{"compound": "rock-salt CaSe", "space_group": "Fm-3m", "system": "(001) surface, 8.9 Å film", "method": "PBE", "ionization potential [eV]": 4.78}
{"compound": "NaAg2SbS4", "space_group": "I-42m", "system": "(100) surface, 12.1 Å film", "method": "PBE+D3(BJ)", "ionization potential [eV]": 5.37}
{"compound": "ordered AlSe0.5S0.5", "space_group": "#164", "system": "nanosheet, 2 ML", "method": "PBEsol+D3", "ionization potential [eV]": 5.81}
{"compound": "ZnSiPAs", "space_group": "R3m", "system": "(11-20) surface, 3.8 Å film", "method": "WC", "ionization potential [eV]": 5.62}
{"compound": "Al2O3", "system": "(0001)-oriented film, t ≈ 9 Å, outermost Al atoms replaced with In", "method": "PBEsol", "ionization potential [eV]": 4.52}
{"compound": "ordered Mg0.25Zn0.75O(010) surface", "space_group": "#8", "system": "film thickness 6.5 Å", "method": "r²SCAN", "ionization potential [eV]": 6.12}
{"compound": "Mg2PBr(11-20) surface", "space_group": "#160", "system": "film thickness 16.9 Å", "method": "PBE0@PBE", "ionization potential [eV]": 5.92}
{"compound": "InAs", "system": "(10-10)-oriented film, ~8 Å thick", "method": "HSE06@PBE", "ionization potential [eV]": 5.26}
{"compound": "ordered Hf0.5Zr0.5O2(010) surface", "space_group": "#14", "system": "film thickness 4.8 Å", "method": "PBEsol", "ionization potential [eV]": 7.63}
{"compound": "ordered Mg2Si0.5Ge0.5(11-20) surface", "space_group": "#166", "system": "film thickness 4.5 Å", "method": "HSE06", "ionization potential [eV]": 3.97}
{"compound": "rock-salt BaS(110) surface", "space_group": "#225", "system": "film thickness 13.7 Å", "measured": "BaS (cubic, Fm-3m): ionisation energy 4.9 eV (298 K, photoelectric threshold)", "method": "BLYP+D3(BJ)", "ionization potential [eV]": 3.10}
{"compound": "RbBr", "system": "(001)-oriented film, t ≈ 10 Å, outermost Rb atoms replaced with Ag", "method": "rSCAN", "ionization potential [eV]": 7.12}